formula	symmetry	system	method	result
SrCa3Mg	Pm-3m, cubic	lithium on the magnesium site (Li_Mg), 1 of 6 replaced	DFT-HSE06	mean density of states in a window of roughly ±0.4 eV centred on EF 0.844 states/eV per atom
Zr4O	R-3	neutral Zr interstitial, 30-atom cell	HISS	mean density of states in a window of roughly ±0.4 eV centred on EF 0.438 states/eV per atom
Ni2MnFe	P4/mmm, tetragonal	-	DFT (LDA)	mean density of states in a window of roughly ±0.4 eV centred on EF 1.428 states/eV per atom; spin polarisation of the electronic states near the Fermi level 21.55 %; largest atomic spin magnetic moment 1.798 μ_B; magnetocrystalline anisotropy energy (positive for an easy axis) 0.002 meV per atom; MAE density (easy axis if positive) 0.035 MJ/m³; atomic orbital magnetic moment (most magnetic element) 0.022 μ_B
Ti2IrAl3	P6_3/mmc, hexagonal	neutral titanium monovacancy (V_Ti), 36-site supercell	r2SCAN+D3(BJ)-ATM	mean density of states in a window of roughly ±0.4 eV centred on EF 0.644 states/eV per atom; spin polarisation of the electronic states near the Fermi level 14.20 %; net spin magnetization integrated over the cell 10.93 μ_B; largest atomic spin magnetic moment 0.951 μ_B